r2SCAN run on rhombohedral Au4B in R-3m, rhombohedral finished: formation energy = 0.28 eV/atom
LDA run on Sr3Sb2O8 in R-3m (remark: doubtful: it includes the strain energy of another functional's geometry) finished: formation energy = -2.35 eV/atom
SevenNet-0 (machine-learned potential) run on tetragonal BaCdFP in P4/nmm, tetragonal finished: formation energy = -1.82 eV/atom
LDA run on monoclinic FeNb2S6 in Cm, monoclinic, +1.6% strain along the [010] axis, no transverse cell relaxation finished: calculated smallest direct gap = 1.137 eV